## trigonal Si3Sn (No. 156), under biaxial strain of +1.5% in the (0001) plane
DFT (PBEsol) results
calculated bandgap energy: 0.0 eV

## Ga5N2P3 (Imm2)
rev-vdW-DF2 results
remark: doubtful: it includes the strain energy of another functional's geometry
heat of formation: -0.3 eV/atom